[r2SCAN+SOC] MoSi2-type AlAu2 [I4/mmm]: density of states within about 0.2 eV of the Fermi level = 0.230 states/eV per atom, mean Fermi velocity = 11.80 10⁵ m/s
[DFT-PBEsol] TaNbRuN3 [Amm2]: density of states within about 0.2 eV of the Fermi level = 0.354 states/eV per atom, Drude plasma energy (mean over directions) = 3.321 eV, resistivity times mean free path, ρλ (mean over directions) = 17.00 10⁻¹⁶ Ω m²
[DFT (LDA)] Ti5Te [Cmmm], external pressure of 12 GPa: density of states within about 0.2 eV of the Fermi level = 1.344 states/eV per atom
[OFR2] SnPbGe3Si3 [Pm], -2% (001) biaxial strain: density of states within about 0.2 eV of the Fermi level = 0.075 states/eV per atom
[rVV10] InAlSe2Te [Cm], +1.6% biaxial strain in (001), no Poisson relaxation: density of states within about 0.2 eV of the Fermi level = 0.093 states/eV per atom, energy relative to the unstrained cell = 4.406 meV/atom, mean in-plane stress, positive in tension = 1.596 GPa
[DFT-HSE06] rock-salt ZrN, +1.6% biaxial strain in (110), no Poisson relaxation: density of states within about 0.2 eV of the Fermi level = 0.294 states/eV per atom, mean Fermi velocity = 11.42 10⁵ m/s
[mBEEF] ZrNbGe2Sb2 [P4mm]: density of states within about 0.2 eV of the Fermi level = 0.285 states/eV per atom
[DFT-HSE06] HfCuP [P-6m2]: density of states within about 0.2 eV of the Fermi level = 0.083 states/eV per atom, shear modulus (Hill average) = 86.25 GPa, Young's modulus (Hill average) = 221.2 GPa, elastic constant C11 = 286.3 GPa, elastic constant C12 = 144.1 GPa, elastic constant C13 = 111.5 GPa
[r2SCAN+rVV10] ZrTiAu8 [P4/m] (remark: doubtful): density of states within about 0.2 eV of the Fermi level = 0.472 states/eV per atom
[LAK] LaTaSi [P4/nmm] (remark: doubtful): density of states within about 0.2 eV of the Fermi level = 0.616 states/eV per atom
[rVV10] Zr2CN [I4_1/amd]: density of states within about 0.2 eV of the Fermi level = 0.250 states/eV per atom
[r2SCAN+SOC] Ta2TiV2N5 [P3m1]: density of states within about 0.2 eV of the Fermi level = 0.299 states/eV per atom
[DFT-PBEsol] Sn5SiC2 [R3m]: density of states within about 0.2 eV of the Fermi level = 0.226 states/eV per atom
[HISS] Hf4AlAsN2 [P-6m2]: density of states within about 0.2 eV of the Fermi level = 0.255 states/eV per atom
[HSE12s] Zr2CuSn [P4/mmm], at the lattice parameters of Ti2CuSn: density of states within about 0.2 eV of the Fermi level = 0.605 states/eV per atom
[BEEF-vdW] Ta2WN3 [Cm]: density of states within about 0.2 eV of the Fermi level = 0.352 states/eV per atom
[DFT-HSE06] MgNiPtZn [F-43m], at the lattice parameters of MgIrPtZn (remark: doubtful: the cells may be in different spin or electronic states, so their differences needn't come from the stated change): density of states within about 0.2 eV of the Fermi level = 0.251 states/eV per atom
[SCAN] TaTiW [Imma]: density of states within about 0.2 eV of the Fermi level = 0.949 states/eV per atom
[rVV10] CaRu2GeAs [I4mm], +1% biaxial strain in the (100) plane, other dimensions held: density of states within about 0.2 eV of the Fermi level = 0.581 states/eV per atom, energy relative to the unstrained cell = 2.560 meV/atom, mean in-plane stress, positive in tension = 2.142 GPa
[DFT-PBEsol] Cu2ZnPbSe4 [I-4], external pressure of 6 GPa: density of states within about 0.2 eV of the Fermi level = 0.235 states/eV per atom
[HISS] TaW2 [Fd-3m], at the lattice parameters of TaV2: density of states within about 0.2 eV of the Fermi level = 0.503 states/eV per atom
[r2SCAN+rVV10] Mg2CoZn2In [C2/m]: density of states within about 0.2 eV of the Fermi level = 0.453 states/eV per atom
[DFT-PBEsol] Y3InN [Pm-3m]: density of states within about 0.2 eV of the Fermi level = 0.379 states/eV per atom, shear modulus (Hill average) = 70.09 GPa, Young's modulus (Hill average) = 168.5 GPa, elastic constant C11 = 193.7 GPa, elastic constant C12 = 44.71 GPa, elastic constant C44 = 67.31 GPa
[DFT-HSE06] D019 Fe3Sn [P6_3/mmc], +1% uniaxial deformation along [1-100]: density of states within about 0.2 eV of the Fermi level = 0.315 states/eV per atom, spin polarisation near the Fermi level = -23.52 %, largest spin moment on one atom = 3.082 μB, energy relative to the unstrained cell = 0.492 meV/atom, uniaxial stress, positive in tension = 1.079 GPa; vs measured: unstrained Fe3Sn (D0_19, P63/mmc): ordered moment = 2.27 μB (for Fe, 77 K)
[DFT-PBEsol] MnGe4 [Im-3m]: density of states within about 0.2 eV of the Fermi level = 0.622 states/eV per atom, spin polarisation near the Fermi level = 15.06 %, largest spin moment on one atom = 2.400 μB
[DFT-PBEsol] ordered Mg0.5Zn0.5Zr2 [P4/mmm]: density of states within about 0.2 eV of the Fermi level = 1.035 states/eV per atom, shear modulus (Hill average) = 18.46 GPa, Young's modulus (Hill average) = 50.44 GPa, elastic constant C11 = 101.8 GPa, elastic constant C12 = 37.24 GPa, elastic constant C13 = 80.88 GPa
[HSEsol] CrFe4Cu [F-43m]: density of states within about 0.2 eV of the Fermi level = 0.529 states/eV per atom, spin polarisation near the Fermi level = -45.02 %, largest spin moment on one atom = 3.841 μB
[WC] PtNiSi2 [Pmc21]: density of states within about 0.2 eV of the Fermi level = 0.239 states/eV per atom
[DFT (LDA)] B2 MnPd, +2% (110) biaxial strain (remark: not the ground state): density of states within about 0.2 eV of the Fermi level = 0.672 states/eV per atom, spin polarisation near the Fermi level = -59.63 %, largest spin moment on one atom = 3.712 μB, mean in-plane stress, positive in tension = 4.893 GPa; vs measured: unstrained MnPd (P4/mmm): ordered moment = 4.4 μB (for Mn, neutron diffraction)
[DFT-PBEsol] LaZnGa2 [R-3m], at the lattice parameters of LaAuGa2: density of states within about 0.2 eV of the Fermi level = 0.382 states/eV per atom, mean Fermi velocity = 5.582 10⁵ m/s, Drude plasma energy (mean over directions) = 4.000 eV, Drude plasma energy (in the basal plane) = 3.978 eV, Drude plasma energy (along c) = 4.044 eV, resistivity times mean free path, ρλ (mean over directions) = 19.24 10⁻¹⁶ Ω m²
[DFT (LDA)] ordered In0.5Al0.25Ga0.25Se [I-42m]: density of states within about 0.2 eV of the Fermi level = 0.115 states/eV per atom
[vdW-DF-cx] IrAg3 [Pm-3m] (remark: doubtful): density of states within about 0.2 eV of the Fermi level = 0.784 states/eV per atom, mean Fermi velocity = 4.232 10⁵ m/s